* pristine β-Si3N4(0001), Pt atom (in C8H12Pt; bonded to 3 C, and to N of the surface) of reacted Pt(MeCp)Me3 (split into C9H15Pt (on N and Si) and H (on N)), coverage 0.67 per nm²: PBEsol ΔSCF on r²SCAN+rVV10 geometries (remark: not checked against measurements; the surface is metastable, as it has a lower form; other products may be lower; less sure for a transition metal in a compound) core-level Pt 4f7/2 binding-energy shift (relative to Pt bonded to 8 C in gaseous Pt(MeCp)Me3) -0.09 eV